zinc-blende Si0.5Ge0.5 (F-43m), V_{Ge}, chemically ordered alloy, most stable configuration at every charge state by DD-r2SCAN (remark: the same atoms are lower as another defect; the spin is unsure; not checked against measurements) → Ω_rel at q = 0 -23.1 Å^3, biaxial strain coefficient of the defect formation energy ((001) plane, tensile positive), lowest value over all orientations, charge state 0 52 meV/%, biaxial strain coefficient of the defect formation energy ((001) plane, tensile positive), highest value over all orientations, charge state 0 381 meV/%, strain derivative of the defect formation energy for uniaxial stress along [110] (tensile strain positive), charge state 0, minimum over defect orientations 25 meV/%, strain derivative of the defect formation energy for uniaxial stress along [110] (tensile strain positive), charge state 0, maximum over defect orientations 184 meV/%
hexagonal lanthanum oxide, (V_{La}–Si_{La}) defect complex, ground-state structure at each charge state q by hybrid DFT (HSE06) (remark: energies and stresses disagree on it; not checked against measurements) → relaxation volume (charge state -2, electron reservoir at the VBM) -1.5 Å^3, relaxation volume in charge state -2 with the Fermi level at the conduction band minimum -3.2 Å^3
Rh (Fm-3m), Rh vacancy by DFT (r2SCAN) → ΔV_rel, 216-site supercell -5.2 Å^3, d_min(vacancy–Rh) 2.65 Å
Ag (Fm-3m), Ta on Ag's site by DFT (r2SCAN) (remark: its electronic state is unsure) → ΔV_rel, 216-site supercell 0.6 Å^3, shortest defect–Ag distance 2.89 Å, Bader charge of the Ta defect atom 1.18 e
aluminum, V_{Al} by RPBE (remark: the same calculation in PBEsol missed its lab check) → Ω_rel -5.4 Å^3, rate of change of formation energy with (111) in-plane biaxial tensile strain 28 meV/%, strain derivative of the defect formation energy under uniaxial tension along [100] 7 meV/%
wurtzite ZnO (P63mc), In on Zn's site, in its lowest form at each charge by hybrid DFT (HSE06) (remark: not checked against measurements) → relaxation volume (charge state +1, electron reservoir at the VBM) 8.5 Å^3, relaxation volume in charge state +1 with the Fermi level at the conduction band minimum 11.1 Å^3, formation energy shift per percent of tensile biaxial (001) strain, q = +1, at EF = EV -108 meV/%, formation energy change per unit tensile strain under [100] uniaxial stress, q = +1, EF at the valence band maximum -30 meV/%
zirconium nitride (Fm-3m), Zr vacancy (V_{Zr}) diffusion, diffusion of the material's own atoms by DFT (r2SCAN) → relaxation volume Ω_rel of the lowest-energy state -3.1 Å^3, relaxation volume at the saddle point 4.1 Å^3
diamond cubic Si (Fd-3m), Y on Si's site, in its lowest form at each charge by DD-r2SCAN → relaxation volume (charge state -1, electron reservoir at the VBM) 9.7 Å^3, relaxation volume in charge state -1 with the Fermi level at the conduction band minimum 12.5 Å^3, formation energy shift per percent of tensile biaxial (001) strain, q = -1, at EF = EV -76 meV/%, strain derivative of the defect formation energy for uniaxial stress along [110] (tensile strain positive), charge state -1, EF at the VBM, minimum over defect orientations -43 meV/%, strain coefficient of the formation energy (tension positive) for uniaxial loading along [110] with free lateral relaxation, most positive over orientations, charge -1, Fermi level at EV -28 meV/%